Computed values

baddeleyite-type HfO<sub>2</sub>, Hf-site Ru (Ru<sub>Hf</sub>), total magnetic moment 1 μB for q = -3 and 0 μB for q = -4, metastable configuration at q = -3 by HISS (remark: one charge is never the lowest (negative U); a lower electronic state was found; the host also self-traps holes; such values missed their lab check) → E<sub>em</sub> for hole capture at q = -4 (vertical, if radiative) 3.79 eV
beta-Si<sub>3</sub>N<sub>4</sub> in P6<sub>3</sub>/m, No. 176, Si-site Os (Os<sub>Si</sub>), total spin moment of 1 μB in the -3 charge state and 2 μB in the -4 charge state by HISS (remark: one charge is never the lowest (negative U); the spin is unsure; an unsure charge correction; such values missed their lab check) → photon energy of vertical emission on electron capture at charge -3, if radiative 0.18 eV, optical ionization energy (vertical) for electron detrapping from charge -4 2.57 eV, E<sub>em</sub> for hole capture at q = -4 (vertical, if radiative) 4.06 eV, vertical hole photoionization energy of the defect in charge state -3 6.45 eV